Simulation summary

A neutral V_Y center in HfPt3Si4Y2 in P-4m2, #115 (30-atom cell, from the pure elements) was studied in r2SCAN meta-GGA, where its formation energy equals 4.38 eV.
Within r2SCAN meta-GGA, a neutral V_Si center (next to 1 Pd, 6 Ru and 2 Zr) in PdRu3Si3Zr2 in Amm2, #38 (36-atom cell, from the pure elements) is found to have a formation energy of 2.35 eV.